reaction of adsorbed Si₂H₆ with adsorbed Cl to give adsorbed SiH₃SiH₂ and HCl on silicon-terminated IrSi(011) (lattice constants b < a < c) by rev-vdW-DF2 (remark: this method missed its lab check) → Ea relative to separately adsorbed reactants 1.23 eV
gas-phase reaction P(NEt2)3 → PH(NEt2)2 + EtN=CHMe by ωB97M(2)//PBE0-D3(BJ) (remark: not checked against measurements) → enthalpy of activation, ΔH‡, at T = 298 K for one step 264.6 kJ mol⁻¹
α-cristobalite SiO2(101) with 4.9 single silanols per nm², C atom (in C12H29HfN3; bonded to 3 H and C; one of 6 alike) of the adsorbed product of the step O-Hf(NEt2)3* + H → O-Hf(NEt2)2(NEtCHMe)* + H2 (earlier: Hf(NEt2)4 binds at O-H and loses NEt2 as HNEt2), coverage 0.61 per nm² by r2SCAN ΔSCF on r2SCAN+rVV10 geometries (remark: not checked against measurements; the product may have lower forms) → core-level C 1s binding-energy shift (relative to C bonded to 3 H and C in gaseous Hf(NEt2)4) -0.06 eV, initial-state part of the C 1s shift (relative to C bonded to 3 H and C in gaseous Hf(NEt2)4) 0.54 eV, final-state (screening) part of the C 1s shift (relative to C bonded to 3 H and C in gaseous Hf(NEt2)4) -0.60 eV
a-Si₃N₄ slab terminated by NH₂ (4.3 nm⁻²) and NH (4.3 nm⁻²), reaction N-H* + MoCp2H2 → N-MoH(C5H5)2* + H2 (MoCp2H2 = bis(cyclopentadienyl)dihydridomolybdenum) at a full inhibitor layer of acetylacetone (enol) (bound by Hacac + NH2* → C5H7O2* + NH3; 3.4 per nm²), less one molecule per cell,, slab cell with a surface area of 1.16 nm² by r2SCAN+rVV10 (remark: not checked against measurements; its edge-sharing tetrahedra may be unusually reactive; one patch of a glass that a learned potential made; the slab has a lower form) → reaction energy with the products still adsorbed, referenced to the separated reactants 1.39 eV